DFT results

Q: What does HISS give for amorphous InGaZnO₄ with one O atom replaced by F (on O site, pre-defect bond distances to Zn/In/In = 1.96/2.03/2.08 Å, EC − EF = 0, w.r.t. ½F₂ and ½O₂) (remark: a learned potential made the glass; not checked against measurements; one site in one model; the ion has left its site, so it's more like an interstitial near a neutral vacancy; includes a lasting rearrangement of the glass)?
A: The formation energy (charge -1) is -0.95 eV.